Calculations on a free-standing (010) film of 6 cation layers cut from polar orthorhombic (Pca21) Hf0.5Zr0.5O2 (polar axis c, Hf and Zr in alternate planes, with 4 H2O taken up on each face per 27 Å² cell) with r²SCAN+rVV10 (remark: not checked against measurements) yield a formation energy relative to monoclinic P21/c bulk and gas-phase H$_{2}$O at 0 K of -231.3 meV per cation and an energy of the uncleaved crystal above the bulk monoclinic phase (space group P21/c) of 38.7 meV per cation.
Calculations on a substrate-free HfO$_{2}$ film 8 cation layers thick, cut parallel to the (011) plane of the antipolar Pbca crystal (Miller indices referred to a 10.0 × 5.2 × 5.0 Å cell, 3 H$_{2}$O adsorbed per 72 Å² surface cell on each side) with r²SCAN on r²SCAN+rVV10 geometries (remark: not checked against measurements) yield a formation energy relative to monoclinic P21/c bulk and gas-phase H$_{2}$O at 0 K of 196.4 meV per cation and an energy of the uncleaved crystal above the bulk monoclinic phase (space group P21/c) of 44.1 meV per cation.
Calculations on a substrate-free ZrO$_{2}$ film 8 cation layers thick, cut parallel to the ($\bar{1}$11) plane of the monoclinic P21/c crystal (44 Å² surface cell, 4 H$_{2}$O added to each of the top and bottom faces) with PBEsol on r²SCAN+rVV10 geometries (remark: not checked against measurements) yield a formation energy relative to monoclinic P21/c bulk and gas-phase H$_{2}$O at 0 K of -86.9 meV per cation.